Simulation summary

At the HSE06 on r2SCAN geometries level, an O atom (bonded to 3 In at 2.14 to 2.15 Å) in amorphous In2O3 (defect-free, quenched sample 1) (remark: such values missed their lab check; a learned potential made the glass) shows a ¹⁷O quadrupole coupling constant (C_Q) of 4.07 MHz. According to HSE06 on r2SCAN geometries, an O atom (bonded to 3 Ga; 2.49 Å from the defect) at an O vacancy holding two H (charge +2; as one H on metal and a hydroxyl; the missing O was bonded to 1 In and 2 Ga; nearest metals Ga at 1.6 Å, Ga at 2.0 Å, In at 2.6 Å, Ga at 3.2 Å and Ga at 3.3 Å) in amorphous In-Ga-Zn oxide (In:Ga:Zn = 1:4:1) (remark: such values missed their lab check; a learned potential made the glass) has a ¹⁷O quadrupole coupling constant (C_Q) of 6.21 MHz.